omega-Ta (P6/mmm)
functional: LDA
theoretical density: 17.05 g/cc
mean nearest-neighbour distance: 2.678 Å
unit-cell parameter a: 4.775 Å
c-axis lattice parameter: 2.678 Å
average first-shell bond length around the Ta site: 2.949 Å
lab value: Ta (Im-3m): density = 16.69 g/cm³ (298 K)

trigonal CCr2N2Nb (P3m1, no. 156)
functional: PBE
theoretical density: 7.123 g/cc
mean nearest-neighbour distance: 2.073 Å
unit-cell parameter a: 2.804 Å
c-axis lattice parameter: 8.113 Å
mean Cr-site bond distance (CN = 6): 2.050 Å

Ca2NbSnO6 (P4/mmm)
functional: PBEsol
theoretical density: 4.977 g/cc
mean nearest-neighbour distance: 2.166 Å
unit-cell parameter a: 4.005 Å
c-axis lattice parameter: 8.066 Å
mean Ca-site bond distance (CN = 12): 2.839 Å

orthorhombic Fe2Ni5Rh (Pmmm, no. 47)
functional: PBE
theoretical density: 9.062 g/cc
mean nearest-neighbour distance: 2.512 Å
unit-cell parameter a: 3.585 Å
b lattice parameter: 3.630 Å
c-axis lattice parameter: 7.154 Å
mean Rh-site bond distance (CN = 12): 2.566 Å

rhombohedral Li2Mn3NiO8 (R-3m, no. 166)
functional: PBE
remark: not the ground state
theoretical density: 4.354 g/cc
mean nearest-neighbour distance: 1.929 Å
unit-cell parameter a: 5.770 Å
c-axis lattice parameter: 14.50 Å
mean Ni-site bond distance (CN = 6): 2.050 Å

orthorhombic Br2Cl4K2Ti (Imm2, no. 44)
functional: PBEsol
theoretical density: 2.911 g/cc
mean nearest-neighbour distance: 2.624 Å
unit-cell parameter a: 7.098 Å
b lattice parameter: 9.752 Å
c-axis lattice parameter: 7.048 Å
mean K-site bond distance (CN = 12): 3.509 Å

monoclinic zirconium silicate (P21/m, no. 11)
functional: PBEsol
theoretical density: 4.722 g/cc
mean nearest-neighbour distance: 1.740 Å
unit-cell parameter a: 5.359 Å
b lattice parameter: 3.584 Å
c-axis lattice parameter: 6.853 Å
conventional unit-cell parameter β: 101.6 °
lab value: ZrSiO4 (zircon, I41/amd): density = 4.56 g/cm³

trigonal AuSbSn2Te5 (P3m1, no. 156)
functional: PBEsol
theoretical density: 7.683 g/cc
mean nearest-neighbour distance: 2.977 Å
unit-cell parameter a: 4.273 Å
c-axis lattice parameter: 16.32 Å
mean Sn-site bond distance (CN = 6): 3.088 Å